Simulation summary

crystal & space group & system & method & result & measured \\
\hline
monoclinic InGaO3 (001) & C2/m & slab thickness = 17.9 Å & PBE & mean distance to the nearest neighbour 1.918 Å; distance between the film's outermost nuclei 16.87 Å; shortest distance between two atoms 1.834 Å & - \\
H4NBr & P-43m & (110) surface, 5.6 Å film & PBE+D3 & electron affinity 1.5 eV & - \\
tetragonal LaOI & P4/nmm & - & PBE+D3(BJ) & elastic constant C44 17.54 GPa; Poisson's ratio (Hill average) 0.207 & - \\
rhombohedral Al4P2AsSb (11-20) & R3m & slab thickness = 8.0 Å & revPBE+D3(BJ) & ionization energy 5.1 eV & - \\
cubic diamond (C) & - & Si_C center, 1 in every 54 substituted & r2SCAN & computed widest gap near the Fermi level 4.001 eV; computed gap between filled and empty levels 4.001 eV & undoped C (diamond, Fd-3m): band gap 5.4 eV (298 K) \\
trigonal Mg3HgSTe3 (11-20) & P3m1 & slab thickness = 6.7 Å & HSE06@PBE & ionization energy 5.9 eV & - \\
monoclinic W3ReS6Se2 & Cm & two-dimensional (2D) nanosheet, 1 layer thick & PBE+D3(BJ) & formation energy -0.6 eV per atom & - \\
tetragonal Rb4HCl3 (110) & P4/mmm & slab thickness = 12.9 Å & PBE & electron affinity 0.8 eV & - \\
CaMgC4 & Cm & - & PBE & computed widest gap near the Fermi level 2.108 eV; computed gap between filled and empty levels 2.108 eV & - \\
CuGaSeTe & Cc & - & PET-OMAD-S (machine-learned potential) & bulk modulus 59 GPa & - \\
monoclinic SnGe2SiO8 & C2 & Sb_Ge center, 1 in every 4 substituted & PBE & net spin moment of the cell 1 μB; largest spin moment on one atom 0.183 μB & - \\
trigonal TaMoS3Te & P3m1 & vanadium replacing Ta, 1 in every 4 substituted & PBEsol & density of states within about 0.4 eV of the Fermi level 0.396 states/eV per atom; spin polarisation near the Fermi level -6.06 %; net spin moment of the cell 0.863 μB; largest spin moment on one atom 0.567 μB & - \\
YGaAl2N4 & C2/m & (010) surface, 7.7 Å film & r2SCAN & electron affinity 4.1 eV & - \\
rhombohedral TaNbC2 & R-3m & Ta_Nb (q = 0) center, 28-atom supercell & r2SCAN & density of states within about 0.4 eV of the Fermi level 0.319 states/eV per atom & - \\
MgO & R-3m & F substituting for O (site 1 of 4), 12.5% F & PBEsol & mean distance from the doped site to its 6 nearest neighbours 2.373 Å; change in volume per atom 12.58 % & - \\
Li9Bi2Sb & Immm & - & vdW-DF2 & volume 20 Å³ per atom & - \\